First-principles data

monoclinic Ni2CoBa6Ge3 (Cm, no. 8) by BEEF-vdW (remark: doubtful: it includes the strain energy of another functional's geometry) → formation energy -0.31 eV/atom
CuAgCoBr4 (I-4) by GGA-PBEsol → formation energy -0.37 eV/atom
orthorhombic In4Au (Ccce, no. 68) by r²SCAN → formation energy -0.16 eV/atom
ZnSc2GeO6 (P-3m1) by r2SCAN+D3(BJ) → formation energy -2.41 eV/atom
rhombohedral Y2AsTe (R3m, no. 160) by SCAN+rVV10 → formation energy -1.67 eV/atom
rhombohedral AuBa2As (R-3m, no. 166) by vdW-DF3-opt1 (remark: doubtful: it includes the strain energy of another functional's geometry) → formation energy -0.95 eV/atom
orthorhombic AlGaTe3 (Cmc21, no. 36) by r2SCAN+D4 (remark: doubtful: it includes the strain energy of another functional's geometry) → formation energy -0.42 eV/atom
tetragonal W2CaBaS8 (I-4, no. 82) by SevenNet-0+D3(BJ) (machine-learned potential) → formation energy -1.12 eV/atom
Rb2PdF3Cl (Amm2) by HSE06 → formation energy -2.12 eV/atom
FeSi2 (P42/mnm) by rVV10 (remark: doubtful: it includes the strain energy of another functional's geometry) → formation energy -0.05 eV/atom; vs lab value: FeSi2 (β-lebeauite, Cmce): formation enthalpy = -19.4 kcal/mol (298 K)
rhombohedral In5PSb4 (R3m, no. 160) by r²SCAN → formation energy -0.23 eV/atom
orthorhombic AlGa3P3As (Amm2, no. 38) by GGA-PBEsol → formation energy -0.41 eV/atom